Computed values

r2SCAN run on AgInZnGeTe4 (I-4) finished: ΔH_f = -0.24 eV/atom
PBEsol run on NbCrB2 (No. 38) finished: ΔH_f = -0.62 eV/atom
LDA run on copper aluminum ditelluride (No. 6) (remark: doubtful: it includes the strain energy of another functional's geometry) finished: ΔH_f = -0.24 eV/atom
r2SCAN run on β-NaC2N3 (remark: doubtful) finished: ΔH_f = -0.14 eV/atom
OFR2 run on TlGa2 (No. 139) finished: ΔH_f = 0.14 eV/atom
LDA run on zirconium dioxide (No. 152) (remark: doubtful: it includes the strain energy of another functional's geometry) finished: ΔH_f = -3.38 eV/atom; vs experiment: ZrO2 (monoclinic, P21/c): formation enthalpy -261.5 kcal/mol (298 K)
HSE06 run on Pd2AgSn (P4/mmm) finished: ΔH_f = -0.46 eV/atom
r2SCAN run on SnB2TiO6 (No. 148) finished: ΔH_f = -2.54 eV/atom